At the DFT-PBEsol level, the W monomer on Ru(0001) with a quarter of the first-layer atoms replaced by Mn (remark: the added element's arrangement is assumed) shows a closest Ru separation at the diffusion saddle point (lowest-barrier hop) of 2.27 Å, a height above the topmost atom of the clean surface at the saddle point of the lowest-barrier hop of 1.70 Å, a Bader charge at the transition state for the most favourable hop of 0.34 e and an absolute value of the Hirshfeld-projected spin moment on the adatom, easiest-hop TS of 0.25 Bohr magnetons.
According to DFT-PBEsol, a single Co adatom on one pseudomorphic layer of Ru grown on Ta(110) (remark: functionals disagree on its spin; the clean slab's structure differs between functionals; the added element's arrangement is assumed) has a closest Ru separation at the diffusion saddle point (lowest-barrier hop) of 2.25 Å, a height above the topmost atom of the clean surface at the saddle point of the lowest-barrier hop of 0.06 Å, a Bader charge at the transition state for the most favourable hop of -0.32 e and an absolute value of the Hirshfeld-projected spin moment on the adatom, easiest-hop TS of 0.00 Bohr magnetons.
According to DFT-PBEsol, a single Rh adatom at a B step (with a triangular microfacet), with Ru in every second site of its edge, of Rh(111) (remark: the added element's arrangement is assumed) has a dNN(Ru) at the step foot of 2.48 Å, a Bader charge at the step's foot of -0.05 e and a magnitude of the Hirshfeld-partitioned spin moment at the step foot of 0.00 Bohr magnetons.
According to r²SCAN+rVV10, a single Cu adatom on one pseudomorphic layer of Ru grown on Mo(110) (remark: the added element's arrangement is assumed) has a d(ad–Ru), shortest, most stable site of 2.46 Å, a vertical adatom height in the most favourable adsorption site, referenced to the clean surface's outermost atom of 1.54 Å, a Bader charge at the lowest-energy site of -0.02 e and an abs(μ_spin) on the adatom (Hirshfeld, lowest site) of 0.00 Bohr magnetons.
At the DFT-PBEsol level, a single Mo adatom on one pseudomorphic layer of Ru grown on Cu(111) (remark: the added element's arrangement is assumed) shows a closest Ru separation at the diffusion saddle point (lowest-barrier hop) of 2.31 Å, a height above the topmost atom of the clean surface at the saddle point of the lowest-barrier hop of 1.70 Å, a Bader charge at the transition state for the most favourable hop of 0.58 e and an absolute value of the Hirshfeld-projected spin moment on the adatom, easiest-hop TS of 0.00 Bohr magnetons.